{"formula": "SiOCH model surface of methylated a-SiO2 (2.8 Si-CH3/nm², 1.4 OH/nm²)", "case": "reaction C-H* + RuO4 → C-(RuO4·H)* at a full inhibitor layer of butyltrihydroxysilane (bound by Si(nBu)(OH)3 → SiC4H11O3* + H*; 2.8 per nm²), less one molecule per cell,, 1.45 nm² cell, gas at 10 Pa", "xc": "transition-state theory on HSE06-D3(BJ)//r2SCAN+rVV10", "remark": "not checked against measurements; its electronic state is in doubt; one patch of a glass that a learned potential made; the slab may have a lower form; with estimated vibrations", "kB T² d ln k/dT for the reaction from the adsorbed state at 250 °C [eV]": 1.17, "common logarithm of the forward reaction rate coefficient (per second, from the adsorbed state) at 250 °C": -0.7, "log10 of the reverse rate constant in s⁻¹ at 250 °C": -9.0, "log10 of the reactive uptake coefficient at 250 °C": -9.2}
{"formula": "amorphous Si3N4, surface groups: 4.3 NH2/nm² + 4.3 NH/nm²", "case": "reaction N-H* + Ru(tmm)(CO)3 → N-Ru(CO)3(tmm·H)* (Ru(tmm)(CO)3 = tricarbonyl(trimethylenemethane)ruthenium) at a full inhibitor layer of 2,2,6,6-tetramethyl-3,5-heptanedione (enol) (bound by Hthd + NH2* → C11H19O2* + NH3; 1.7 per nm²), less one molecule per cell,, 1.16 nm² cell, gas at 10 Pa", "xc": "transition-state theory on ωB97M-V//r2SCAN+rVV10", "remark": "not checked against measurements; from a constrained structure, not a true saddle; its edge-sharing tetrahedra may be unusually reactive; one patch of a glass that a learned potential made; the reference layer relaxed to a lower form; the slab has a lower form; the true top may be higher; with estimated vibrations", "kB T² d ln k/dT for the reaction from the adsorbed state at 250 °C [eV]": 1.39, "common logarithm of the forward reaction rate coefficient (per second, from the adsorbed state) at 250 °C": -0.2, "log10 of the reverse rate constant in s⁻¹ at 250 °C": 4.9, "log10 of the gross forward rate per site in s⁻¹ at 250 °C, not corrected for the reverse reaction": -6.1}
{"formula": "bare Ru(0001) slab", "case": "reaction Hf(NO3)4 → HfN4O12* (with its ring open) at a full inhibitor layer of butanethiol (bound by BuSH → C4H9S* + ½ H2; 5.7 per nm²), 1.57 nm² cell, gas at 10 Pa", "xc": "transition-state theory on optB88-vdW//r2SCAN+rVV10", "remark": "not checked against measurements; an unconfirmed saddle; the adsorbed precursor is ionized, so this holds only at about one per cell; the inhibitors move aside, over an unknown barrier; with estimated vibrations", "kB T² d ln k/dT for the reaction from the adsorbed state at 250 °C [eV]": 2.65, "common logarithm of the forward reaction rate coefficient (per second, from the adsorbed state) at 250 °C": -13.6}
{"formula": "amorphous Al2O3 with 7.2 OH/nm²", "case": "reaction [C6H6N]* + MoCl5 → Cl* + [C6H6N]MoCl4 at a full inhibitor layer of aniline (bound by aniline + OH* → C6H6N* + H2O; 4.5 per nm²), less one molecule per cell,, 1.11 nm² cell, gas at 10 Pa", "xc": "transition-state theory on r2SCAN+rVV10", "remark": "not checked against measurements; from a constrained structure, not a true saddle; one patch of a glass that a learned potential made; the slab has a lower form; with estimated vibrations", "kB T² d ln k/dT for the reaction from the adsorbed state at 400 °C [eV]": 0.24, "lg(A/s⁻¹) for the forward reaction of the adsorbed reactant, T = 400 °C": 10.3, "common logarithm of the forward reaction rate coefficient (per second, from the adsorbed state) at 400 °C": 8.5, "log10 of the reactive uptake coefficient at 400 °C": -3.5}
{"formula": "bare Cu(111) slab", "case": "reaction HfCp2Cl2 → C10H9Cl2Hf* + H* (by C-H scission; HfCp2Cl2 = dichlorobis(cyclopentadienyl)hafnium), 0.88 nm² cell, gas at 10 Pa", "xc": "transition-state theory on r2SCAN+rVV10", "remark": "this method missed its lab check on sticking probabilities", "kB T² d ln k/dT for the reaction from the adsorbed state at 250 °C [eV]": 0.93, "lg(A/s⁻¹) for the forward reaction of the adsorbed reactant, T = 250 °C": 12.1, "common logarithm of the forward reaction rate coefficient (per second, from the adsorbed state) at 250 °C": 3.1, "log10 of the reverse rate constant in s⁻¹ at 250 °C": 4.1, "log10 of the reactive uptake coefficient at 250 °C": -5.4}
{"formula": "amorphous HfO2 with 6.7 OH per nm²", "case": "reaction Hf(NMe2)4 → HfC8H24N4(H)* (in which the surface's O-H bond parts, with what it took from the surface in brackets; Hf(NMe2)4 = tetrakis(dimethylamido)hafnium) at a full inhibitor layer of (dimethylamino)trimethylsilane (bound by SiMe3(NMe2) + H* → SiC3H9* + C2H7N; 2.5 per nm²), 1.19 nm² cell, gas at 10 Pa", "xc": "transition-state theory on r2SCAN+rVV10", "remark": "not checked against measurements; one patch of a glass that a learned potential made; with estimated vibrations", "kB T² d ln k/dT for the reaction from the adsorbed state at 250 °C [eV]": 0.29, "lg(A/s⁻¹) for the forward reaction of the adsorbed reactant, T = 250 °C": 10.8, "common logarithm of the forward reaction rate coefficient (per second, from the adsorbed state) at 250 °C": 8.0, "log10 of the gross forward rate per site in s⁻¹ at 250 °C, not corrected for the reverse reaction": -1.9}
{"formula": "bare W(110) slab", "case": "reaction Ru(EtCp)2 → C14H17Ru* + H* (by C-H scission; Ru(EtCp)2 = bis(ethylcyclopentadienyl)ruthenium) at a full inhibitor layer of acetic acid (bound by AcOH → C2H3O2* + ½ H2; 7.4 per nm²), less one molecule per cell,, 1.48 nm² cell, gas at 10 Pa", "xc": "transition-state theory on optB88-vdW//r2SCAN+rVV10", "remark": "not checked against measurements; with estimated vibrations", "kB T² d ln k/dT for the reaction from the adsorbed state at 250 °C [eV]": 1.56, "common logarithm of the forward reaction rate coefficient (per second, from the adsorbed state) at 250 °C": -2.4, "log10 of the reverse rate constant in s⁻¹ at 250 °C": 10.0, "log10 of the reactive uptake coefficient at 250 °C": -16.5}
{"formula": "bare Pt(111) slab", "case": "reaction MoO2Br2 → MoO2Br* + Br*, 1.07 nm² cell, gas at 10 Pa", "xc": "transition-state theory on r2SCAN+rVV10", "remark": "this method missed its lab check on sticking probabilities; its electronic state is in doubt; the adsorbed molecule has a nearly broken bond", "kB T² d ln k/dT for the reaction from the adsorbed state at 250 °C [eV]": 0.92, "lg(A/s⁻¹) for the forward reaction of the adsorbed reactant, T = 250 °C": 12.7, "common logarithm of the forward reaction rate coefficient (per second, from the adsorbed state) at 250 °C": 3.9, "log10 of the gross forward rate per site in s⁻¹ at 250 °C, not corrected for the reverse reaction": 3.7}
{"formula": "bare Mo(110)", "case": "reaction Mo(NtBu)2(NMe2)2 → Mo(NtBu)2(NMe2)* + NMe2* (Mo(NtBu)2(NMe2)2 = bis(tert-butylimido)bis(dimethylamido)molybdenum) at a full inhibitor layer of 3-hexyne (bound by hexyne → C6H9* + ½ H2; 3.3 per nm²), less one molecule per cell,, 1.54 nm² cell, gas at 10 Pa", "xc": "transition-state theory on rev-vdW-DF2//r2SCAN+rVV10", "remark": "not checked against measurements; from a constrained structure, not a true saddle; with estimated vibrations", "kB T² d ln k/dT for the reaction from the adsorbed state at 250 °C [eV]": 2.87, "common logarithm of the forward reaction rate coefficient (per second, from the adsorbed state) at 250 °C": -19.1, "log10 of the reactive uptake coefficient at 250 °C": -32.4}
{"formula": "bare TiN(100)", "case": "reaction [C6H6N]* + Ru(dmbd)(CO)3 → [C6H6N]Ru(dmbd)(CO)2* + CO (Ru(dmbd)(CO)3 = tricarbonyl(2,3-dimethylbutadiene)ruthenium) at a full inhibitor layer of aniline (bound by aniline → C6H6N* + ½ H2; 4.5 per nm²), less one molecule per cell,, 1.78 nm² cell, gas at 10 Pa", "xc": "transition-state theory on rev-vdW-DF2//r2SCAN+rVV10", "remark": "not checked against measurements; an unconfirmed saddle; with estimated vibrations", "kB T² d ln k/dT for the reaction from the adsorbed state at 250 °C [eV]": 2.36, "common logarithm of the forward reaction rate coefficient (per second, from the adsorbed state) at 250 °C": -9.7, "log10 of the reverse rate constant in s⁻¹ at 250 °C": 3.0, "log10 of the reactive uptake coefficient at 250 °C": -26.9}
{"formula": "Cu native-oxide surrogate, Cu2O(100) with 5.6 bridging OH per square nanometer", "case": "reaction OH* + BuPO3H2 → O2P(OH)Bu* + H2O (BuPO3H2 = butylphosphonic acid), 1.43 nm² cell, gas at 10 Pa", "xc": "transition-state theory on optB88-vdW//r2SCAN+rVV10", "remark": "r2SCAN+rVV10 missed its lab check on sticking probabilities", "kB T² d ln k/dT for the reaction from the adsorbed state at 250 °C [eV]": 0.43, "common logarithm of the forward reaction rate coefficient (per second, from the adsorbed state) at 250 °C": 8.8, "log10 of the reactive uptake coefficient at 250 °C": 0.0}